DFT results

[DFT (r2SCAN)] interstitial F at the coincidence interface of C54 TiSi2(001) with N-terminated wurtzite AlN(000-1), most stable site, one solute atom per 0.79 nm², matched at 4:9 surface cells, rotated by 0.1°, AlN strained by 2.5% and 1.9%, with a the shortest axis and c the longest (remark: an idealized interface, with no sites tried inside the AlN): shortest F–Ti interatomic distance involving the solute = 2.04 Å, shortest F–N interatomic distance involving the solute = 2.72 Å, Bader charge on the F solute atom = -0.81 e, Hirshfeld spin moment of the F solute = 0.00 μB, V_Voronoi of the F solute = 13.5 Å^3